DFT results

GGA-PBEsol gives WCu2 (space group P6/mmm) a formation energy of 0.35 eV/atom.
HSE predicts that hexagonal LuCuO2 (space group P63/mmc, no. 194) has a formation energy of -2.50 eV/atom.
r²SCAN gives InGa4P4Sb (space group R3m) a formation energy of -0.38 eV/atom.
r²SCAN gives tetragonal CrRh4CuGa2 (space group P4/mmm, no. 123) a formation energy of -0.48 eV/atom.
N12 gives hexagonal BaRuTe (space group P-6m2, no. 187) a formation energy of -0.31 eV/atom.
PET-MAD-S 1.6 (machine-learned potential) gives tetragonal Ti2MoPd (space group P4/mmm, no. 123) a formation energy of -0.45 eV/atom.
r2SCAN+D3(BJ) gives rhombohedral CsRb2InI6 (space group R3, no. 146) (remark: doubtful: it includes the strain energy of another functional's geometry) a formation energy of -1.48 eV/atom.
LDA predicts that tetragonal MgRhNi2C (space group P4/mmm, no. 123) (remark: doubtful: it includes the strain energy of another functional's geometry) has a formation energy of -0.20 eV/atom.
LDA predicts that Zr2SSe3 (space group P-1) (remark: doubtful: it includes the strain energy of another functional's geometry) has a formation energy of -1.40 eV/atom.
GGA-PBEsol predicts that orthorhombic Cu2ZnSnSe2Te2 (space group Fmm2, no. 42) has a formation energy of -0.25 eV/atom.
TPSS gives Pb4C3Ge (space group I-42m) (remark: doubtful: it includes the strain energy of another functional's geometry) a formation energy of 1.24 eV/atom.
GGA-PBEsol gives orthorhombic In4N2PAs (space group Pmm2, no. 25) a formation energy of 0.08 eV/atom.
vdW-DF-cx predicts that tetragonal Ba4PBiO (space group I4mm, no. 107) has a formation energy of -1.67 eV/atom.
LDA gives triclinic ordered PdSi0.5Ge0.5S4 (space group P-1, no. 2) a formation energy of -0.52 eV/atom.
SevenNet-0 (machine-learned potential) gives HfZrMoRh (space group P4mm) a formation energy of -0.62 eV/atom.
GGA-PBEsol predicts that orthorhombic LaAgZn2Al (space group Imm2, no. 44) has a formation energy of -0.32 eV/atom.
GGA-PBEsol gives tetragonal Hg3Zn4Se7 (space group I-4m2, no. 119) a formation energy of -0.45 eV/atom.
GGA-PBEsol gives tetragonal CdLaCuGa2 (space group I-4m2, no. 119) a formation energy of -0.43 eV/atom.
LAK gives rhombohedral AuScS2 (space group R-3m, no. 166) (remark: doubtful: it includes the strain energy of another functional's geometry) a formation energy of -1.50 eV/atom.
PET-OMat-S (machine-learned potential) predicts that rhombohedral In4P3N (space group R3m, no. 160) has a formation energy of -0.05 eV/atom.
GGA-PBEsol predicts that MgZn2SeTeS (space group Cm) has a formation energy of -0.76 eV/atom.
GGA-PBEsol gives Sr4Sb2O (space group I4mm) a formation energy of -1.62 eV/atom.
HSE06+D3(BJ) predicts that trigonal TaZrMoS6 (space group P3m1, no. 156) (remark: doubtful: it includes the strain energy of another functional's geometry) has a formation energy of -1.20 eV/atom.
r²SCAN gives monoclinic LuInSi2O7 (space group C2, no. 5) a formation energy of -3.03 eV/atom.
HSE predicts that monoclinic VPt2Se4Te2 (space group C2/m, no. 12) (remark: doubtful: it includes the strain energy of another functional's geometry) has a formation energy of -0.52 eV/atom.
GGA-PBEsol gives hexagonal TlAlO2 (space group P63/mmc, no. 194) a formation energy of -2.02 eV/atom.
GAM gives monoclinic Pd3PtIn4 (space group Pm, no. 6) (remark: doubtful: it includes the strain energy of another functional's geometry) a formation energy of -0.44 eV/atom.
HSE gives tetragonal PdNiSn4 (space group P4/mmm, no. 123) a formation energy of -0.31 eV/atom.
LDA gives ScGa2AlN4 (space group R-3m) (remark: doubtful: it includes the strain energy of another functional's geometry) a formation energy of -1.11 eV/atom.
r²SCAN predicts that YScCTe (space group P-3m1) has a formation energy of -1.08 eV/atom.
optB86b-vdW gives AsPTe3 (space group Cm) (remark: doubtful: it includes the strain energy of another functional's geometry) a formation energy of 0.07 eV/atom.
HSE gives hexagonal Zr2NbC (space group P-6m2, no. 187) a formation energy of -0.44 eV/atom.